1. clean Si(001)-2×1, band of the antisymmetric Si-C stretch of C bonded to four Si (mixed with the bend of SiH bonded to C and two Si; skeletal bend at C bonded to four Si; one mode per cell) at the reacting site after the step SiH2Cl2(g) → SiHCl2* + H* (at the two atoms of one dimer (bare Si and bare C)), 2.4 nm² cell: PBEsol (remark: the product may have lower forms; less sure, as it couples to atoms that were held) vibrational frequency in the harmonic approximation 618 cm^-1
2. Au (space group Fm-3m, #225), interstitial N atom, under 1 bar each of NH3 and H2, if no compound forms: RPBE on rescaled r2SCAN geometries (remark: the same calculation in r2SCAN missed its lab check on heats of solution) log10 of the nitrogen solubility (atoms per host atom) at 100 °C -60.0, log10 of the nitrogen solubility (atoms per host atom) at 400 °C -32.6, log10 of the nitrogen solubility (atoms per host atom) at 800 °C -19.6
3. bare θ-TaN(0001), ending in Ta, surface Ta atom (bonded to 3 N, and to O and Mo of the adsorbate; level with the adsorbate-free surface's top heavy atom; one of 2 alike) beside reacted MoO2Cl2 (split into ClMo (on Ta), 2 × O (on Ta) and Cl (on Ta)), coverage 1.12 per nm²: RPBE ΔSCF on r2SCAN+rVV10 geometries (remark: its lab check passed, but had no case like this; the surface is metastable, as it has a lower form; its calibration, in a metal, may not carry over; other products may be lower) Ta 4f7/2 BE (vs. E_F, one-point calibration to experiment) 22.65 eV
4. amorphous GaZnO_x (Ga/Zn = 1/1), O atom (bonded to 3 Ga and 1 Zn at 1.92 to 2.22 Å), defect-free, quenched sample 5: LAK on r2SCAN geometries (remark: such values missed their lab check; a learned potential made the glass) ¹⁷O quadrupole coupling constant (C_Q) 3.55 MHz
5. saddle point for the gas-phase Ta(CH3)2(NH2)Cl2 + NH3 → Ta(CH3)(NH2)2Cl2 + CH4 protonolysis reaction, singlet path: ωB97X-D3(BJ) imaginary frequency ν‡ (absolute value) 1408 cm^-1, Ta···H separation in the additional bonding contact between the reactants 2.09 Å, Mayer bond order (MBO) of the additional Ta–H bond linking the reactants 0.15, Hirshfeld charge of the first reactant fragment -0.04 e
6. O vacancy near the interface of the (001) face of monoclinic HfO2 on amorphous SiO2, 6.0 Å into the amorphous SiO2 from interface 1, total charge 0, reaction: Si-Si + HCl → Si-Cl + H-Si: HSE06 (remark: one path at one site in one model; the reactants have a lower arrangement; not checked against measurements) initial-state energy on the reaction path, measured from the bare neutral site and isolated HCl 0.49 eV
7. HfC (space group Fm-3m, #225), B interstitial migration: PBEsol on rescaled r2SCAN geometries (remark: not checked against measurements) migration energy for three-dimensional diffusion excluding zero-point energy 0.81 eV, ZPE-corrected 3D migration barrier (ZPE from r2SCAN) 0.81 eV
8. Ge/Pd(100) (single adatom): transition-state theory on PBEsol (remark: the same calculation in r2SCAN+rVV10 missed its lab check on barriers; the prefactor is assumed, and may be tenfold off) rate per path of the adatom exchange mechanism with a surface-layer atom at 25 °C 0.52 s⁻¹, rate per path of the adatom exchange mechanism with a surface-layer atom at 100 °C 210 s⁻¹, rate per path of the adatom exchange mechanism with a surface-layer atom at 250 °C 200000 s⁻¹, rate per path of the adatom exchange mechanism with a surface-layer atom at 400 °C 8.7e+06 s⁻¹
9. amorphous InGaZnO4 surface with 6.9 OH groups per nm², band of the bend of OH bonded to Ga (mixed with the bend of OH bonded to two Zn; one mode per cell) at the reacting site before the step O-AlCl2* + H2O → O-AlCl(OH)* + HCl (earlier: AlCl3 monomer binds at O-H and loses Cl as HCl), 1.2 nm² cell: rev-vdW-DF2 (remark: not checked against measurements; one small patch, and a learned potential made the glass) out-of-plane IR intensity per cell 0.1 km/mol
10. BN (space group F-43m, #216), O substituting for N next to Si substituting for B, in its lowest form at each charge: DD-r2SCAN (remark: the pair may not be bound; not checked against measurements) lowest principal value of the elastic dipole tensor for q = +2, E_F = E_VBM (positive = expansive) 16.5 eV, intermediate principal value of the force dipole tensor (elastic dipole, positive for dilation of the crystal) in the +2 charge state, E_F at the valence band top 21.0 eV, P_1 in the +2 charge state for E_F = E_v (elastic dipole principal values ordered P_1 ≥ P_2 ≥ P_3, positive for dilatation of the crystal) 21.0 eV
11. 3R-MoS2 (space group R3m), K on Mo's site, in the growth that favours it most, with chemical potentials relative to the elements of -2.29 eV for K and -2.79 eV for Mo: r2SCAN+rVV10 with HSE06 band edges (remark: not checked against measurements) E_form at the VBM (q = 0) 7.21 eV, E_form at the VBM (q = -1) 7.37 eV, E_form at the VBM (q = -2) 8.20 eV, energy of defect formation with the Fermi level at the gap centre 6.65 eV
12. HfO2 (space group Pca21, #29), Sr substituting for Hf next to Ta substituting for Hf, charge -2, spin 1/2, about C1 symmetry, nucleus: Hf with 7 O at 1.95 to 2.28 Å, 3.96 Å from the atom with the most spin: HSE06 (remark: hardly checked against measurements for such a metal; the electron may be partly the host's own; the isotropic part lacks core polarization) principal component of A(¹⁷⁷Hf) with the smallest absolute value 5.97 MHz, ¹⁷⁷Hf principal hyperfine coupling constant (middle by magnitude) 6.09 MHz, ¹⁷⁷Hf A-tensor eigenvalue of largest magnitude 7.52 MHz
13. gaseous NiCl2(OMe2), name: dichloro(dimethyl ether)nickel: G0W0@ωB97X-D3(BJ)//ωB97X-D3(BJ) (remark: not checked against measurements) ionisation energy of occupied level 13, counted from the highest, degenerate levels grouped 12.2 eV, ionisation energy of occupied level 14, counted from the highest, degenerate levels grouped 12.5 eV, ionisation energy of occupied level 15, counted from the highest, degenerate levels grouped 13.3 eV, ionisation energy of occupied level 16, counted from the highest, degenerate levels grouped 13.5 eV, ionisation energy of occupied level 17, counted from the highest, degenerate levels grouped 13.9 eV, ionisation energy of occupied level 18, counted from the highest, degenerate levels grouped 13.9 eV
14. wurtzite AlN (space group P63mc), S on N's site next to Ti on Al's site, charge 0, spin 1, about C3v symmetry, nucleus: Ti with 4 N at 2.04 to 2.42 Å and 1 S at 2.35 Å, part of the defect and with the most spin: r2SCAN on HSE06 geometries (remark: transition-metal guests' couplings missed their lab check; much of the isotropic part may be the PAW potential's error; the orbital term is left out, and may be large; in a test radical the isotropic part was over 25% off the all-electron value) ⁴⁷Ti isotropic hyperfine coupling constant 16.5 MHz
15. amorphous InGaO_x (In/Ga = 2/1), O atom (neighbours In at 2.03 Å (which has 5 O), Ga at 2.08 Å (5 O), In at 2.26 Å (6 O), In at 2.33 Å (6 O); 2.65 Å from the defect) at an O vacancy holding one H (charge -1; as H on metal; the missing O was bonded to 2 In and 1 Ga; nearest metals Ga at 1.8 Å, In at 2.0 Å, In at 2.4 Å, In at 3.4 Å and In at 3.5 Å): HSE06 ΔSCF on r2SCAN geometries (remark: not checked against measurements; a learned potential made the glass; it may ionize in a larger cell; metals trap two of the electrons, and in HSE06 such forms are almost never as stable as charge +1; includes a lasting rearrangement of the glass; without the cell's charged background, about 0.2 eV higher per unit of positive charge) ΔE_B(O 1s) with respect to the pristine-film O average -0.22 eV
16. F on O's site in amorphous Ga-Zn oxide (Ga:Zn = 2:1), at an O site originally bonded to Ga at 1.89 Å, Ga at 1.93 Å, Ga at 1.96 Å, Fermi level at the conduction band minimum, against ½F2 and ½O2: HSE06 (remark: a learned potential made the glass; not checked against measurements; one site in one model; includes a lasting rearrangement of the glass) ΔE_f (charge +1) -0.58 eV
17. the reaction AlClF* → AlF* + Cl* on Al-terminated Ni2Al3(10-11): optB88-vdW//rev-vdW-DF2 (remark: the same calculation in rev-vdW-DF2 missed its lab check) activation barrier relative to the adsorbed reactant 0.27 eV
18. single F atom on a freestanding h-BN monolayer with one N vacancy, the relaxed defect's two sides differ, and one is called the upper: r2SCAN+rVV10 (remark: barely checked against measurements) energy released on binding the free atom at its most stable site 6.62 eV, energy relative to ½ F2, at its deepest site -5.78 eV, deepest-site energy referenced to an adatom on the defect-free sheet -5.00 eV
19. Zr(cyclo[C(CH2)CHCHCHCH])(MeCp) adsorbed on Al-terminated D023-ZrAl3(110): rev-vdW-DF2 (remark: this method missed its lab check) ΔE_f (vs. Zr(s), CH4(g), H2(g)) 10.32 eV
20. hydroxylated α-Al2O3(0001) surface with 15.3 bridging OH groups per nm², band of the antisymmetric Hf-O stretch of O bonded to two Al and Hf (mixed with the bend of OH bonded to two Al; skeletal bend at Al bonded to six O; the lower in wavenumber of 2 such; one mode per cell) at the reacting site after the step O-H* + (O)2HfCl2* → (O)3HfCl* + HCl (earlier: HfCl4 binds at O-H and loses Cl as HCl, then the grafted group loses Cl as HCl to another O-H), 1.4 nm² cell: rev-vdW-DF2 (remark: such values missed their lab check in r2SCAN+rVV10; the product may have lower forms; less sure, as it couples to atoms that were held) vibrational frequency in the harmonic approximation 742 cm^-1
21. zircon-type ZrSiO4, interstitial N atom: r2SCAN with HSE06 band edges (remark: a lower state may be missing; the guest may have taken a host atom's site; the host's gap may be too narrow) charge-state transition level (-3/-1) referenced to the VBM 4.35 eV, charge-state transition level (-3/-1) under the CBM 2.10 eV
22. a-InGaZnO (In:Ga:Zn = 1:1:2), metal with a share of the trapped electrons at an O vacancy (charge 0): r2SCAN ΔSCF (remark: not checked against measurements; a learned potential made the glass; some sites include a lasting rearrangement of the glass) Ga 2p binding energy minus its mean value in the defect-free film (averaged over 22 Ga sites) -0.35 eV, min. ΔBE(Ga 2p) (22 Ga sites, vs. mean Ga BE of the defect-free film) -0.78 eV, Ga 2p core-level binding energy shift relative to the Ga average in the defect-free film (maximum over 22 sites where the atom is Ga) 0.13 eV, 1σ spread of the Ga 2p core-level binding-energy shift over 22 sites where that atom is Ga 0.24 eV
23. zinc-blende InP, N substituting for P next to a P antisite on the In site, charge +1, spin 1/2, about C3v symmetry, nucleus: P with 1 P at 2.26 Å and 3 In at 2.61 to 2.65 Å, 4.57 Å from the atom with the most spin, mean of 3 alike: PBEsol on HSE06 geometries (remark: this charge is never the stable one) net spin within the atom's Voronoi cell 0.022 electrons
24. gaseous GeFCl, name: chlorofluorogermylene: G0W0@ωB97X-D3(BJ)//ωB97X-D3(BJ) ionisation energy of occupied level 7, counted from the highest, degenerate levels grouped 18.2 eV